We ran transition-state theory on rev-vdW-DF2//r2SCAN+rVV10 on the reaction O-H* + MoO2Cl2 → O-MoO2Cl* + HCl at a full inhibitor layer of (dimethylamino)trimethylsilane (bound by SiMe3(NMe2) + H* → SiC3H9* + C2H7N; 2.7 per nm²) on amorphous Al2O3 surface with an OH density of 7.2 nm⁻² (1.11 nm² cell, gas at 10 Pa) (remark: not checked against measurements; one patch of a glass that a learned potential made; the slab has a lower form; with estimated vibrations) and found that its log10 of the net rate per site in s⁻¹ at 250 °C, for this reaction in the absence of competing ones is -3.9, its log10 of the net rate per site in s⁻¹ at 400 °C, for this reaction in the absence of competing ones is -3.2 and its log10 of the net rate per site in s⁻¹ at 550 °C, for this reaction in the absence of competing ones is -2.7. We ran transition-state theory on rev-vdW-DF2//r2SCAN+rVV10 on the reaction O-[C3H9Si]* + MoOF4 → O-MoOF3* + [C3H9Si]F at a full inhibitor layer of (dimethylamino)trimethylsilane (bound by SiMe3(NMe2) + H* → SiC3H9* + C2H7N; 2.8 per nm²), less one molecule per cell, on amorphous SiO2 surface with an OH density of 4.1 nm⁻² (1.45 nm² cell, gas at 10 Pa) (remark: not checked against measurements; one patch of a glass that a learned potential made; the slab has a lower form; with estimated vibrations) and found that its log10 of the net rate per site in s⁻¹ at 250 °C, for this reaction in the absence of competing ones is -10.4, its log10 of the net rate per site in s⁻¹ at 400 °C, for this reaction in the absence of competing ones is -8.1 and its log10 of the net rate per site in s⁻¹ at 550 °C, for this reaction in the absence of competing ones is -6.6. When the reaction Hf(NMe2)4 → C8H23HfN4* + H* (by C-H scission; Hf(NMe2)4 = tetrakis(dimethylamido)hafnium) at a full inhibitor layer of 1,2,4-triazole (bound by triazole → C2H3N3*; 3.8 per nm²) on bare (0001) face of ruthenium (1.57 nm² cell, gas at 10 Pa) is calculated with transition-state theory on r2SCAN+rVV10 (remark: not checked against measurements; assumes that the H is carried off; with estimated vibrations), the log10 of the net rate per site in s⁻¹ at 150 °C, for this reaction in the absence of competing ones is 2.1, the log10 of the net rate per site in s⁻¹ at 250 °C, for this reaction in the absence of competing ones is 0.4 and the log10 of the net rate per site in s⁻¹ at 350 °C, for this reaction in the absence of competing ones is -0.7. When the reaction MoOF3* + H2 → MoHOF2* + HF on non-crystalline Si3N4 with 4.3 NH2 and 4.3 NH groups per square nanometre and MoOF3 grafted onto N by reaction of MoOF4 with a surface N-H group (HF released) (1.16 nm² cell, gas at 10 Pa) is calculated with transition-state theory on HSE06-D3(BJ)//r2SCAN+rVV10 (remark: not checked against measurements; an unconfirmed saddle; its edge-sharing tetrahedra may be unusually reactive; one patch of a glass that a learned potential made; the slab has a lower form; with estimated vibrations), the log10 of the net rate per site in s⁻¹ at 150 °C, for this reaction in the absence of competing ones is -14.2, the log10 of the net rate per site in s⁻¹ at 250 °C, for this reaction in the absence of competing ones is -10.7, the log10 of the net rate per site in s⁻¹ at 350 °C, for this reaction in the absence of competing ones is -8.4 and the log10 of the net rate per site in s⁻¹ at 450 °C, for this reaction in the absence of competing ones is -6.6. We ran transition-state theory on rev-vdW-DF2//r2SCAN+rVV10 on the reaction O-H* + AsH3 → O-AsH2* + H2 on amorphous HfO2 surface with an OH density of 6.7 nm⁻² (1.19 nm² cell, gas at 10 Pa) (remark: this method missed its lab check on sticking probabilities; a lower path may exist; one patch of a glass that a learned potential made; with estimated vibrations) and found that its log10 of the net rate per site in s⁻¹ at 150 °C, for this reaction in the absence of competing ones is -20.4, its log10 of the net rate per site in s⁻¹ at 250 °C, for this reaction in the absence of competing ones is -16.3, its log10 of the net rate per site in s⁻¹ at 350 °C, for this reaction in the absence of competing ones is -13.5 and its log10 of the net rate per site in s⁻¹ at 450 °C, for this reaction in the absence of competing ones is -11.4. When the reaction [CH3S]* + Mo(CO)6 → [CH3S]Mo(CO)5* + CO at a full inhibitor layer of methanethiol (bound by MeSH → CH3S* + ½ H2; 8.1 per nm²) on bare (110) face of tungsten (1.48 nm² cell, gas at 10 Pa) is calculated with transition-state theory on rev-vdW-DF2//r2SCAN+rVV10 (remark: not checked against measurements; a higher saddle may lie on the way; a product has no bond to the surface, and might desorb; from a constrained structure, not a true saddle; with estimated vibrations), the log10 of the net rate per site in s⁻¹ at 150 °C, for this reaction in the absence of competing ones is -35.5, the log10 of the net rate per site in s⁻¹ at 250 °C, for this reaction in the absence of competing ones is -29.2 and the log10 of the net rate per site in s⁻¹ at 350 °C, for this reaction in the absence of competing ones is -24.9. When the reaction Mo(NMe2)4 → C8H23MoN4* + H* (by C-H scission; Mo(NMe2)4 = tetrakis(dimethylamido)molybdenum) on bare Mo(110) (1.12 nm² cell, gas at 10 Pa) is calculated with transition-state theory on rev-vdW-DF2//r2SCAN+rVV10 (remark: this method missed its lab check on sticking probabilities; other bonds change too; the adsorbed molecule has a nearly broken bond; with estimated vibrations), the log10 of the net rate per site in s⁻¹ at 150 °C, for this reaction in the absence of competing ones is 4.2, the log10 of the net rate per site in s⁻¹ at 250 °C, for this reaction in the absence of competing ones is 4.1, the log10 of the net rate per site in s⁻¹ at 350 °C, for this reaction in the absence of competing ones is 4.1 and the log10 of the net rate per site in s⁻¹ at 450 °C, for this reaction in the absence of competing ones is 4.1. When the reaction MoCl5 → MoCl4* + Cl* at a full inhibitor layer of hexafluoroacetylacetone (enol) (bound by Hhfac → C5HO2F6* + ½ H2; 2.8 per nm²) on bare TiN(100) (1.78 nm² cell, gas at 10 Pa) is calculated with transition-state theory on optB88-vdW//r2SCAN+rVV10 (remark: not checked against measurements; a product has no bond to the surface, and might desorb; an unconfirmed saddle; other bonds change too; the adsorbed precursor is ionized, so this holds only at about one per cell; the product can fall back, so it assumes a further step that takes 1 s; with estimated vibrations), the log10 of the net rate per site in s⁻¹ at 250 °C, for this reaction in the absence of competing ones is -7.6, the log10 of the net rate per site in s⁻¹ at 400 °C, for this reaction in the absence of competing ones is -8.5 and the log10 of the net rate per site in s⁻¹ at 550 °C, for this reaction in the absence of competing ones is -9.6.